monoclinic V₃AlKO₈ (Cm) (temperature: 300) was studied in r²SCAN+U (remark: without scattering by spins), where its r2SCAN+U Boltzmann-transport lattice thermal conductivity κ_l along the highest-κ direction at 300 K equals 9.70 W/m·K, its directionally averaged isotopically pure lattice thermal conductivity κ_lat at 300 K from the Boltzmann transport equation with r²SCAN+U equals 6.01 W/m·K, its κ_ph,a (300 K, r2SCAN+U BTE) equals 3.86 W/m·K, its b-axis lattice thermal conductivity κ_l at T = 300 K from Boltzmann transport theory at the r²SCAN+U level equals 9.70 W/m·K and its r²SCAN+U Boltzmann transport lattice thermal conductivity κ_lat along [001] at 300 K equals 4.40 W/m·K.

Within r²SCAN+U, rhombohedral molybdenum sesquioxide (Mo₂O₃) (R3̄c) (temperature: 300) (remark: without scattering by spins) is found to have a r2SCAN+U Boltzmann-transport lattice thermal conductivity κ_l along the highest-κ direction at 300 K of 41.09 W/m·K, a directionally averaged isotopically pure lattice thermal conductivity κ_lat at 300 K from the Boltzmann transport equation with r²SCAN+U of 31.39 W/m·K, a κ_ph,a (300 K, r2SCAN+U BTE) of 24.42 W/m·K, a b-axis lattice thermal conductivity κ_l at T = 300 K from Boltzmann transport theory at the r²SCAN+U level of 24.42 W/m·K and a r²SCAN+U Boltzmann transport lattice thermal conductivity κ_lat along [001] at 300 K of 41.09 W/m·K.

rhombohedral NiMoB₂O₆ (R3̄) (temperature: 300) was studied in r²SCAN+U (remark: without scattering by spins), where its r2SCAN+U Boltzmann-transport lattice thermal conductivity κ_l along the highest-κ direction at 300 K equals 18.58 W/m·K, its directionally averaged isotopically pure lattice thermal conductivity κ_lat at 300 K from the Boltzmann transport equation with r²SCAN+U equals 18.08 W/m·K, its κ_ph,a (300 K, r2SCAN+U BTE) equals 18.58 W/m·K, its b-axis lattice thermal conductivity κ_l at T = 300 K from Boltzmann transport theory at the r²SCAN+U level equals 18.58 W/m·K and its r²SCAN+U Boltzmann transport lattice thermal conductivity κ_lat along [001] at 300 K equals 14.94 W/m·K.

orthorhombic chromium(III) phosphate (CrPO₄) (Cmmm) (temperature: 300, grain: 20) was studied in r²SCAN+U (remark: without scattering by spins), where its r2SCAN+U Boltzmann-transport lattice thermal conductivity κ_l along the highest-κ direction at 300 K equals 61.55 W/m·K, its directionally averaged isotopically pure lattice thermal conductivity κ_lat at 300 K from the Boltzmann transport equation with r²SCAN+U equals 50.85 W/m·K, its κ_ph,a (300 K, r2SCAN+U BTE) equals 28.99 W/m·K, its b-axis lattice thermal conductivity κ_l at T = 300 K from Boltzmann transport theory at the r²SCAN+U level equals 60.65 W/m·K and its r²SCAN+U Boltzmann transport lattice thermal conductivity κ_lat along [001] at 300 K equals 61.55 W/m·K.

monoclinic Cu₂AgLiO₄ (C2/m) (temperature: 300) was studied in r²SCAN+U, where its r2SCAN+U Boltzmann-transport lattice thermal conductivity κ_l along the highest-κ direction at 300 K equals 24.23 W/m·K, its directionally averaged isotopically pure lattice thermal conductivity κ_lat at 300 K from the Boltzmann transport equation with r²SCAN+U equals 10.19 W/m·K, its r2SCAN+U BTE 4ph share of heat-carrying phonon scattering at T = 300 K equals 17.9 %, its MFP above which phonons contribute half of κ_L at 300 K from the Boltzmann transport equation with r²SCAN+U equals 12.5 nm, its κ_ph,a (300 K, r2SCAN+U BTE) equals 2.75 W/m·K and its b-axis lattice thermal conductivity κ_l at T = 300 K from Boltzmann transport theory at the r²SCAN+U level equals 24.23 W/m·K.

tetragonal WFeRa₂O₆ (I4/mmm) (temperature: 300) was studied in r²SCAN+U (remark: without scattering by spins), where its r2SCAN+U Boltzmann-transport lattice thermal conductivity κ_l along the highest-κ direction at 300 K equals 5.95 W/m·K, its directionally averaged isotopically pure lattice thermal conductivity κ_lat at 300 K from the Boltzmann transport equation with r²SCAN+U equals 5.08 W/m·K, its κ_ph,a (300 K, r2SCAN+U BTE) equals 4.62 W/m·K, its b-axis lattice thermal conductivity κ_l at T = 300 K from Boltzmann transport theory at the r²SCAN+U level equals 4.62 W/m·K and its r²SCAN+U Boltzmann transport lattice thermal conductivity κ_lat along [001] at 300 K equals 5.95 W/m·K.

Within r²SCAN+U, orthorhombic Cu₂BaO₄ (Fmmm) (temperature: 300) is found to have a r2SCAN+U Boltzmann-transport lattice thermal conductivity κ_l along the highest-κ direction at 300 K of 31.17 W/m·K, a directionally averaged isotopically pure lattice thermal conductivity κ_lat at 300 K from the Boltzmann transport equation with r²SCAN+U of 14.05 W/m·K, a r2SCAN+U BTE 4ph share of heat-carrying phonon scattering at T = 300 K of 10.3 %, a MFP above which phonons contribute half of κ_L at 300 K from the Boltzmann transport equation with r²SCAN+U of 18.5 nm, a κ_ph,a (300 K, r2SCAN+U BTE) of 6.14 W/m·K and a b-axis lattice thermal conductivity κ_l at T = 300 K from Boltzmann transport theory at the r²SCAN+U level of 4.23 W/m·K.

ZnNi3O4 (Pm-3m) (temperature: 300, grain: 20) was studied in r²SCAN+U (remark: without scattering by spins), where its r2SCAN+U Boltzmann-transport lattice thermal conductivity κ_l along the highest-κ direction at 300 K equals 28.56 W/m·K, its directionally averaged isotopically pure lattice thermal conductivity κ_lat at 300 K from the Boltzmann transport equation with r²SCAN+U equals 29.23 W/m·K, its κ_ph,a (300 K, r2SCAN+U BTE) equals 28.56 W/m·K, its b-axis lattice thermal conductivity κ_l at T = 300 K from Boltzmann transport theory at the r²SCAN+U level equals 28.56 W/m·K and its r²SCAN+U Boltzmann transport lattice thermal conductivity κ_lat along [001] at 300 K equals 28.56 W/m·K.

Within r²SCAN+U, rhombohedral PtNiO₃ (R3̄) (temperature: 300) (remark: without scattering by spins) is found to have a r2SCAN+U Boltzmann-transport lattice thermal conductivity κ_l along the highest-κ direction at 300 K of 30.06 W/m·K, a directionally averaged isotopically pure lattice thermal conductivity κ_lat at 300 K from the Boltzmann transport equation with r²SCAN+U of 26.68 W/m·K, a κ_ph,a (300 K, r2SCAN+U BTE) of 30.06 W/m·K, a b-axis lattice thermal conductivity κ_l at T = 300 K from Boltzmann transport theory at the r²SCAN+U level of 30.06 W/m·K and a r²SCAN+U Boltzmann transport lattice thermal conductivity κ_lat along [001] at 300 K of 18.86 W/m·K.

Within r²SCAN+U, double perovskite MoZnBa₂O₆ (temperature: 300) is found to have a r2SCAN+U Boltzmann-transport lattice thermal conductivity κ_l along the highest-κ direction at 300 K of 4.29 W/m·K, a directionally averaged isotopically pure lattice thermal conductivity κ_lat at 300 K from the Boltzmann transport equation with r²SCAN+U of 4.34 W/m·K, a r2SCAN+U BTE 4ph share of heat-carrying phonon scattering at T = 300 K of 12.4 %, a MFP above which phonons contribute half of κ_L at 300 K from the Boltzmann transport equation with r²SCAN+U of 11.2 nm, a κ_ph,a (300 K, r2SCAN+U BTE) of 4.29 W/m·K and a b-axis lattice thermal conductivity κ_l at T = 300 K from Boltzmann transport theory at the r²SCAN+U level of 4.29 W/m·K.

trirutile VTa₂O₆ (temperature: 300, grain: 50) was studied in r²SCAN+U (remark: without scattering by spins), where its r2SCAN+U Boltzmann-transport lattice thermal conductivity κ_l along the highest-κ direction at 300 K equals 9.94 W/m·K, its directionally averaged isotopically pure lattice thermal conductivity κ_lat at 300 K from the Boltzmann transport equation with r²SCAN+U equals 9.54 W/m·K, its κ_ph,a (300 K, r2SCAN+U BTE) equals 9.94 W/m·K, its b-axis lattice thermal conductivity κ_l at T = 300 K from Boltzmann transport theory at the r²SCAN+U level equals 9.94 W/m·K and its r²SCAN+U Boltzmann transport lattice thermal conductivity κ_lat along [001] at 300 K equals 8.68 W/m·K.

Within r²SCAN+U, scheelite-type lead(II) molybdate (temperature: 300) is found to have a r2SCAN+U Boltzmann-transport lattice thermal conductivity κ_l along the highest-κ direction at 300 K of 1.40 W/m·K, a directionally averaged isotopically pure lattice thermal conductivity κ_lat at 300 K from the Boltzmann transport equation with r²SCAN+U of 1.33 W/m·K, a r2SCAN+U BTE 4ph share of heat-carrying phonon scattering at T = 300 K of 18.8 %, a MFP above which phonons contribute half of κ_L at 300 K from the Boltzmann transport equation with r²SCAN+U of 3.5 nm, a κ_ph,a (300 K, r2SCAN+U BTE) of 1.40 W/m·K and a b-axis lattice thermal conductivity κ_l at T = 300 K from Boltzmann transport theory at the r²SCAN+U level of 1.40 W/m·K. When it is measured, the thermal conductivity is 1.5 W/(m K) (scheelite, single crystal, 298 K).

trigonal Cu₁₄BaO₈ (P3₁21) (temperature: 300) was studied in r²SCAN+U, where its r2SCAN+U Boltzmann-transport lattice thermal conductivity κ_l along the highest-κ direction at 300 K equals 0.80 W/m·K, its directionally averaged isotopically pure lattice thermal conductivity κ_lat at 300 K from the Boltzmann transport equation with r²SCAN+U equals 0.64 W/m·K, its r2SCAN+U BTE 4ph share of heat-carrying phonon scattering at T = 300 K equals 19.3 %, its MFP above which phonons contribute half of κ_L at 300 K from the Boltzmann transport equation with r²SCAN+U equals 2.6 nm, its κ_ph,a (300 K, r2SCAN+U BTE) equals 0.56 W/m·K and its b-axis lattice thermal conductivity κ_l at T = 300 K from Boltzmann transport theory at the r²SCAN+U level equals 0.56 W/m·K.

tetragonal molybdenum(VI) oxide (MoO₃) (I4/m) (temperature: 300) was studied in r²SCAN+U, where its r2SCAN+U Boltzmann-transport lattice thermal conductivity κ_l along the highest-κ direction at 300 K equals 8.80 W/m·K, its directionally averaged isotopically pure lattice thermal conductivity κ_lat at 300 K from the Boltzmann transport equation with r²SCAN+U equals 4.79 W/m·K, its r2SCAN+U BTE 4ph share of heat-carrying phonon scattering at T = 300 K equals 12.0 %, its MFP above which phonons contribute half of κ_L at 300 K from the Boltzmann transport equation with r²SCAN+U equals 19.6 nm, its κ_ph,a (300 K, r2SCAN+U BTE) equals 2.71 W/m·K and its b-axis lattice thermal conductivity κ_l at T = 300 K from Boltzmann transport theory at the r²SCAN+U level equals 2.71 W/m·K.

orthorhombic TiPtO₄ (Cmmm) (temperature: 300) was studied in r²SCAN+U, where its r2SCAN+U Boltzmann-transport lattice thermal conductivity κ_l along the highest-κ direction at 300 K equals 44.97 W/m·K, its directionally averaged isotopically pure lattice thermal conductivity κ_lat at 300 K from the Boltzmann transport equation with r²SCAN+U equals 27.33 W/m·K, its r2SCAN+U BTE 4ph share of heat-carrying phonon scattering at T = 300 K equals 7.3 %, its MFP above which phonons contribute half of κ_L at 300 K from the Boltzmann transport equation with r²SCAN+U equals 52.5 nm, its κ_ph,a (300 K, r2SCAN+U BTE) equals 18.70 W/m·K and its b-axis lattice thermal conductivity κ_l at T = 300 K from Boltzmann transport theory at the r²SCAN+U level equals 17.67 W/m·K.

Within r²SCAN+U, rhombohedral Pt₂NiMgO₆ (R3) (temperature: 300) (remark: without scattering by spins) is found to have a r2SCAN+U Boltzmann-transport lattice thermal conductivity κ_l along the highest-κ direction at 300 K of 24.25 W/m·K, a directionally averaged isotopically pure lattice thermal conductivity κ_lat at 300 K from the Boltzmann transport equation with r²SCAN+U of 21.10 W/m·K, a κ_ph,a (300 K, r2SCAN+U BTE) of 24.25 W/m·K, a b-axis lattice thermal conductivity κ_l at T = 300 K from Boltzmann transport theory at the r²SCAN+U level of 24.25 W/m·K and a r²SCAN+U Boltzmann transport lattice thermal conductivity κ_lat along [001] at 300 K of 14.10 W/m·K.